Calculated properties

Q: What does HSE06 on r²SCAN geometries give for an O atom (bonded to 1 Ga and 2 Zn; 3.51 Å from the defect) at an O vacancy holding one H (charge +1; as H on metal; the missing O was bonded to 1 Ga and 2 Zn; nearest metals Ga at 1.8 Å, Zn at 2.1 Å, Zn at 2.8 Å, In at 3.1 Å and Ga at 3.7 Å) in amorphous InGaZnO4 of low density (4.75 g/cm³) (remark: such values missed their lab check; a learned potential made the glass)?
A: The ¹⁷O C_Q is 4.74 MHz.